1. Ti4V2CN (space group P-3m1): PBEsol atomic volume 12.7 Å³/atom
2. LiFeF4 (space group Cmmm, No. 65), -0.8% [100] uniaxial strain: PBEsol maximum phonon frequency at Γ (simulation cell) 538.5 cm-1, largest on-site spin moment 3.907 μB, total energy per atom referenced to zero strain 0.344 meV atom⁻¹, stress along the uniaxial loading direction (positive for tension) -1.283 GPa
3. Ba3In2O6 (space group I4/mmm, No. 139), +1% biaxial strain parallel to (110): PBEsol low-frequency dielectric constant 31.0
4. NaO2F2 (space group C2/m, No. 12): AM05 (remark: without LO-TO splitting) ω_max(Γ) 1596 cm-1
5. ordered Na0.8K0.2H (space group R-3m, No. 166): PBEsol atomic volume 15.2 Å³/atom
6. TiHfZn4 (space group F-43m): r2SCAN-L (remark: doubtful: differences from other cells or methods may come from unequal k-meshes, smearings or other settings) largest on-site spin moment 1.164 μB
7. Zr3VP4 (space group P3m1, No. 156): PBEsol+DMFT computed band gap 0.00 eV
8. ZrSn2Se4Te2 (space group P3m1, No. 156), +0.75% biaxial strain parallel to (0001): rVV10 DOS near EF (about ±0.2 eV) 0.234 states/eV per atom, total energy per atom referenced to zero strain 0.790 meV atom⁻¹, half-trace of the in-plane stress tensor (compression negative) 0.619 GPa
9. GaBP2 (space group P-4m2, No. 115): PBEsol+D3 direction-averaged hole mass mh (harmonic mean) 0.245 m_0
10. SnGe2SiO8 (space group P-4, No. 81): PBEsol low-frequency dielectric constant 5.7
11. CdHg3Sn4S4 (space group Cm): PBEsol G_VRH 9.29 GPa, Young's modulus (Voigt–Reuss–Hill average) 25.20 GPa, maximum phonon frequency at Γ (simulation cell) 238.0 cm-1, HgSnS–CdSnS mixing energy (P21/m endmembers as reference) 1.105 meV atom⁻¹, polycrystalline Poisson's ratio ν (Hill average) 0.356, polycrystalline P-wave velocity 2.402 km/s
12. CaScNi2Ga2 (space group P-3m1, No. 164): r2SCAN density 5.303 g cm⁻³, avg. NN distance rNN 2.610 Å, lattice parameter along the a axis 4.203 Å, cell length c 6.996 Å, mean distance between the nickel site and the 7 closest atoms 2.611 Å
13. Sc2NiZn (space group P4/mmm, No. 123): r2SCAN (remark: doubtful) average Fermi velocity 4.765 10⁵ m/s
14. Zn2Ge2P2SbAs (space group P1): LDA direction-averaged hole mass mh (harmonic mean) 0.073 m_0
15. Lu2TiO5 (space group C2/c, No. 15): SevenNet-l3i5 (machine-learned potential) enthalpy of formation -3.42 eV atom⁻¹
16. V2Pd3 (space group I4/mmm, No. 139): PBEsol DOS near EF (about ±0.2 eV) 0.990 states/eV per atom, G_VRH 94.04 GPa, Young's modulus (Voigt–Reuss–Hill average) 246.2 GPa, elastic tensor component C11 395.5 GPa, elastic tensor component C12 82.33 GPa, elastic tensor component C13 163.0 GPa
17. InGa3AlAs2Sb3 (space group Cm): HSE06 computed lowest direct band-gap energy E_dir 0.809 eV
18. HfNbZn2 (space group Fm-3m, No. 225): rSCAN DOS near EF (about ±0.2 eV) 0.964 states/eV per atom, average Fermi velocity 2.629 10⁵ m/s
19. SrZrO3 (space group R-3c, No. 167): PBEsol (remark: without LO-TO splitting) ω_max(Γ) 791 cm-1
20. wurtzite-derived Zn3MoN4: r2SCAN softest optical mode frequency at q = 0 (negative if unstable) 108.4 cm-1
21. Ti2TaGe (space group Fm-3m): r2SCAN enthalpy of formation -0.27 eV atom⁻¹
22. WC-type ZrTe: OFR2 computed band gap 0.00 eV
23. Na2TlInCl4 (space group P2/m): mTASK direction-averaged hole mass mh (harmonic mean) 1.458 m_0
24. TaTiSi (space group P-62m, No. 189): PBEsol atomic volume 15.4 Å³/atom